{"formula": "Ta (110) on top of bixbyite-structured In2O3 (110)", "xc": "r²SCAN+rVV10 with HSE06 band edges", "electron barrier [eV]": -0.64}
{"formula": "Al impurity in Pd at T = 800 K", "xc": "r2SCAN", "free energy of segregation to grain boundaries [eV]": -0.271, "segregation energy at the deepest site [eV]": -0.602, "volume added per dissolved atom [Å³]": -1.951}
{"formula": "interface between largely disordered La3Ir and a-Al2O3, interfacial oxygen 2 nm⁻²", "xc": "r²SCAN with HSE06 band edges", "remark": "a learned potential made the glass; doubtful", "hole barrier [eV]": 5.364}
{"formula": "Pd (100)/Lu2O3 (100)", "xc": "r²SCAN+rVV10", "remark": "this method failed a lab check: work of separation", "work of separation [J/m²]": 1.55}
{"formula": "S in place of Si at the interface of CoSi2(001) on Si(001), with half a plane of Co", "case": "1.69×10¹⁴ per cm²", "xc": "HSE06", "remark": "another sort of site lies lower; a lone dopant may differ; an idealized interface; the same calculation in r2SCAN failed its lab check", "electron barrier [eV]": 0.76, "hole barrier [eV]": 0.40}
{"formula": "FePt (100)/LaTaO4 (001) contact", "xc": "r²SCAN+rVV10 with HSE06 band edges", "remark": "this method failed a lab check: a barrier's change between two metals on one substrate", "electron barrier [eV]": 0.53, "hole barrier [eV]": 4.47}
{"formula": "CrB/ZnTe (001) Schottky contact", "xc": "r2SCAN", "interface energy [J/m²]": 2.23}
{"formula": "Nb4AlC3 (0001)/PtO2 (110) contact", "xc": "r²SCAN+rVV10 with HSE06 band edges", "remark": "this method failed a lab check: a barrier's change between two metals on one substrate", "electron barrier [eV]": 1.13, "hole barrier [eV]": 0.99}
{"formula": "PbTiO3–SrSnO3 heterointerface on a (001) PbTiO3 substrate", "xc": "a dielectric-dependent hybrid with spin–orbit coupling", "hole barrier from the first layer into the second [eV]": 1.858, "computed first layer's gap [eV]": 2.467, "computed second layer's gap [eV]": 4.632}
{"formula": "BaO2 (001)/ZrSe2 (0001) junction", "xc": "r²SCAN+rVV10 with HSE06 band edges", "valence offset (film less substrate) [eV]": -0.46, "conduction offset (film less substrate) [eV]": 2.55}
{"formula": "RuAl2 (001)/BP (110)", "xc": "r²SCAN+rVV10", "work of separation [J/m²]": 2.30, "shortest distance across [Å]": 2.23, "interface dipole [eV]": -0.56}
{"formula": "InAs (110)/CdZnTe2 (100) [zincblende (110)] junction, lattice match 3", "xc": "HSE06", "remark": "this method missed its lab check", "valence offset (film less substrate) [eV]": 0.12, "conduction offset (film less substrate) [eV]": -1.13}
{"formula": "W/6H-SiC (000-1) Schottky contact", "xc": "r2SCAN", "interface energy [J/m²]": 2.47}
{"formula": "YIr2 (110)/Ba2TiO4 (10-1)", "xc": "r²SCAN+rVV10", "remark": "this method failed a lab check: work of separation", "work of separation [J/m²]": 1.68}
{"formula": "ScAs/SiGe (001) Schottky contact", "xc": "r²SCAN with HSE06 band edges", "remark": "this method failed its lab check", "electron barrier [eV]": 0.66, "hole barrier [eV]": 0.37}
{"formula": "Pm (0001)/SiO2 (101) [P41212]", "xc": "r²SCAN+rVV10", "shortest distance across [Å]": 2.37, "interface dipole [eV]": -2.37}
{"formula": "P3121 Se(10-10) on P-4m2 AlGaAs2(100) [zincblende (110)]", "xc": "r²SCAN+rVV10", "work of separation [J/m²]": 0.72, "shortest distance across [Å]": 2.35, "interface dipole [eV]": 0.10}
{"formula": "ZnSiAs2 (110)/AlGaAs2 (100) [zincblende (110)] junction", "xc": "r²SCAN+rVV10 with HSE06 band edges", "remark": "not checked against measurements", "valence offset (film less substrate) [eV]": 0.14, "conduction offset (film less substrate) [eV]": 0.08}
{"formula": "Gd3Si5 on Si(001), with segregated Mo", "xc": "r2SCAN", "interface energy [J/m²]": 1.12}
{"formula": "Au(111) on YF3(001) (β-YF3 structure)", "xc": "r²SCAN+rVV10 with HSE06 band edges", "electron barrier [eV]": 5.30}
{"formula": "MoNi3/GaN (000-1) Schottky contact", "xc": "r²SCAN with HSE06 band edges", "remark": "this method failed its lab check", "electron barrier [eV]": 1.46, "hole barrier [eV]": 1.69}
{"formula": "V3Si/Si (001) Schottky contact, with As segregated at the interface", "xc": "r2SCAN", "interface energy [J/m²]": 1.10}
{"formula": "ReB2/β-Ga2O3 (001) Schottky contact", "xc": "r2SCAN", "interface energy [J/m²]": 3.45}
{"formula": "crystalline MoAlN2 on amorphous ZrO2", "xc": "r2SCAN", "remark": "a learned potential made the glass", "work function of the parted electrode [eV]": 2.958, "unrelaxed work of separation [J/m²]": 2.861}